Calculated properties

With DFT-HSE06, we obtain for oxygen vacancy with incorporated nitrogen near the interface between amorphous SiO2 and the amorphous InGaZnO4 beneath it (within non-crystalline InGaZnO4, 2.2 Å from interface no. 2) (remark: one site in one model; the glass itself may hold the carrier; this method missed its lab check) a 0/-1 CTL referenced to the VBM of amorphous InGaZnO4 of 2.18 eV.